Simulation summary

LaNiGe (space group P4/nmm), (100) surface, 6.3 Å film | DFT (r2SCAN) | density of states within about 0.2 eV of the Fermi level: 1.002 states/eV per atom
Ga1 Rh5 Y6(001) (space group Immm), 14.5 Å slab | r2SCAN+rVV10 (remark: doubtful) | density of states within about 0.2 eV of the Fermi level: 0.647 states/eV per atom
Au1 Cu2 In4(100) (space group C2/m), 7.1 Å slab | hybrid DFT (HSE06) | density of states within about 0.2 eV of the Fermi level: 0.276 states/eV per atom
Au2Sn (space group I4/mmm), (101) surface, 6.8 Å film | DFT (PBEsol) | density of states within about 0.2 eV of the Fermi level: 0.359 states/eV per atom
Bi1 Lu2 O2, (101) thin film, ≈7-Å-thick layer with the outermost Lu substituted by Y, indices in the ordered crystal's lattice basis | HSE12+SOC | density of states within about 0.2 eV of the Fermi level: 0.189 states/eV per atom
Nb3 Ti1(110) (space group Fm-3m), 13.8 Å slab | DFT (r2SCAN) | density of states within about 0.2 eV of the Fermi level: 1.534 states/eV per atom
Al4 Ni3 Ru2 Ti1 (space group P4mm) | MS-B86bl | density of states within about 0.2 eV of the Fermi level: 0.515 states/eV per atom
AgInSn (space group F-43m), (110) surface, 7.0 Å film | DFT (PBEsol) | density of states within about 0.2 eV of the Fermi level: 0.638 states/eV per atom
Ni4 Zn1(10-11) (space group R-3m), 4.3 Å slab | hybrid DFT (HSE06) (remark: doubtful: the cells may be in different spin or electronic states, so their differences needn't come from the stated change) | density of states within about 0.2 eV of the Fermi level: 0.238 states/eV per atom | spin polarisation near the Fermi level: 0.61 % | largest spin moment on one atom: 1.074 μB
C2 N1 Zr3, (10-10) thin film, t_film ≈ 8 Å, surface ∥ parent {211}_cubic | TM | density of states within about 0.2 eV of the Fermi level: 0.606 states/eV per atom
rock-salt thorium mononitride(001) (space group Fm-3m), 12.8 Å slab | DFT (r2SCAN) | density of states within about 0.2 eV of the Fermi level: 0.456 states/eV per atom
Ti2NbAl9 (space group Immm), (001) surface, 11.5 Å film | DFT (r2SCAN) | density of states within about 0.2 eV of the Fermi level: 0.523 states/eV per atom
α-nickel(II) sulfide(10-10), 5.9 Å slab | DFT (r2SCAN) | density of states within about 0.2 eV of the Fermi level: 0.520 states/eV per atom
Rh3 Sn1 (space group I4/mmm) | DFT (PBEsol) | density of states within about 0.2 eV of the Fermi level: 1.298 states/eV per atom | mean Fermi velocity: 2.045 10⁵ m/s
face-centered cubic nickel(311), 11.5 Å slab | DFT-LDA | density of states within about 0.2 eV of the Fermi level: 1.728 states/eV per atom | spin polarisation near the Fermi level: -79.13 % | largest spin moment on one atom: 0.751 μB
Co4 Fe1(110) (space group I4/m), 4.4 Å slab | hybrid DFT (HSE06) | density of states within about 0.2 eV of the Fermi level: 0.325 states/eV per atom | spin polarisation near the Fermi level: -15.23 % | largest spin moment on one atom: 3.064 μB
Ga1 Sc1 Y1(100) (space group P4/nmm), 12.7 Å slab | DFT-LDA | density of states within about 0.2 eV of the Fermi level: 1.601 states/eV per atom
In5 Ir1 Rh4 (space group P4/mmm) | DFT (r2SCAN) | density of states within about 0.2 eV of the Fermi level: 0.342 states/eV per atom
Co2 Fe3(001) (space group I4/mmm), 14.1 Å slab | hybrid DFT (HSE06) | density of states within about 0.2 eV of the Fermi level: 0.371 states/eV per atom | spin polarisation near the Fermi level: -37.81 % | largest spin moment on one atom: 3.444 μB
Sr2CuO2ClI (space group I4mm) | DFT (r2SCAN) | density of states within about 0.2 eV of the Fermi level: 0.125 states/eV per atom
Ir1 La3 Pd2 Sn3(10-10) (space group P-62m), 6.5 Å slab | DFT (r2SCAN) | density of states within about 0.2 eV of the Fermi level: 0.501 states/eV per atom
Ag6 Au5 Cu1(001) (space group Immm), 6.0 Å slab | DFT (PBEsol) (remark: doubtful) | density of states within about 0.2 eV of the Fermi level: 0.345 states/eV per atom
Ge1 In1 Te2(11-20) (space group R-3m), 6.4 Å slab | DFT (r2SCAN) | density of states within about 0.2 eV of the Fermi level: 0.321 states/eV per atom
Cu1 P1 Y1 (space group I41md) | DFT (r2SCAN) | density of states within about 0.2 eV of the Fermi level: 0.397 states/eV per atom
Mn1 N2 Ni1(110) (space group I-42d), 9.0 Å slab | hybrid DFT (HSE06) | density of states within about 0.2 eV of the Fermi level: 0.420 states/eV per atom
Ir8 Nb1(110) (space group I4/mmm), 11.6 Å slab | TM | density of states within about 0.2 eV of the Fermi level: 1.126 states/eV per atom
Au6Ag2Ge (space group Cmmm), (110) surface, 13.8 Å film | DFT (PBEsol) | density of states within about 0.2 eV of the Fermi level: 0.366 states/eV per atom
Ag1 Y4(101) (space group I4/mmm), 3.5 Å slab | SOGGA | density of states within about 0.2 eV of the Fermi level: 2.231 states/eV per atom
Sn1 Ta1 Ti2(110) (space group P4/mmm), 7.2 Å slab | WC | density of states within about 0.2 eV of the Fermi level: 1.054 states/eV per atom
N2 Sc1 Zr1(11-20) (space group R-3m), 8.0 Å slab | DFT (PBEsol) (remark: doubtful) | density of states within about 0.2 eV of the Fermi level: 0.295 states/eV per atom
InSn (space group Pmmn), (001) surface, 13.4 Å film | r2SCAN+SOC | density of states within about 0.2 eV of the Fermi level: 0.359 states/eV per atom
Sc6PtSe2 (space group P-62m) | DFT (r2SCAN) | density of states within about 0.2 eV of the Fermi level: 1.067 states/eV per atom